First-principles data

crystal	space group	theory	result
tetragonal CrRu₅Ga₄	P4/mmm, No. 123	r2SCAN meta-GGA	states at the Fermi level per eV per atom of its element (Cr 3d) 0.85; states at the Fermi level per eV per atom of its element (Ru 4d) 1.03; states at the Fermi level per eV per atom of its element (Ga 4s) 0.013; states at the Fermi level per eV per atom of its element (Ga 4p) 0.11
hexagonal BaC₈	P6/mmm, No. 191	r2SCAN meta-GGA	states at the Fermi level per eV per atom of its element (Ba 5d) 0.43; states at the Fermi level per eV per atom of its element (C 2p) 0.15
NiPdAuIn	Pmmm	r2SCAN meta-GGA	states at the Fermi level per eV per atom of its element (Ni 3d) 0.32; states at the Fermi level per eV per atom of its element (Pd 4d) 0.095; states at the Fermi level per eV per atom of its element (Au 5d) 0.039; states at the Fermi level per eV per atom of its element (In 5s) 0.091; states at the Fermi level per eV per atom of its element (In 5p) 0.17
Ag2Te3	Immm	r²SCAN+rVV10	states at the Fermi level per eV per atom of its element (Ag 4d) 0.037; states at the Fermi level per eV per atom of its element (Te 5s) 0.025; states at the Fermi level per eV per atom of its element (Te 5p) 0.35